{"formula": "monoclinic PtSc6Se5", "sg": "C2/m, #12", "xc": "r²SCAN", "total solar absorptance of an opaque surface [%]": 58, "visible light transmission (VLT) through a 10 nm film [%]": 50, "spectral extent of optical hyperbolicity [eV]": 0.00, "⟨ε2^inter⟩ (800–2500 nm)": 23}
{"formula": "trigonal Ag2Bi2CaSr", "sg": "P-3m1, #164", "xc": "r²SCAN+rVV10", "total solar absorptance of an opaque surface [%]": 53, "visible light transmission (VLT) through a 10 nm film [%]": 14, "spectral extent of optical hyperbolicity [eV]": 0.00, "⟨ε2^inter⟩ (800–2500 nm)": 6.2}